DFT results

Task: estimate the HSE06+D3 result for Zr2Co (I4/mcm).
Answer: Zr spin magnetic moment ms 0.00 μB and Co spin magnetic moment ms 1.54 μB

Task: estimate the r²SCAN+D3 result for C15 ZrZn2 (Fd-3m).
Answer: Zr spin magnetic moment ms 0.69 μB

Q: What does PBE give for AuBe5-type ZrNi5 (F-43m)?
A: The Zr spin magnetic moment ms is 0.02 μB and the Ni spin magnetic moment ms is 0.28 μB.

Q: What does PBEsol give for ZrAu2 (I4/mmm)?
A: The Zr spin magnetic moment ms is 0.00 μB.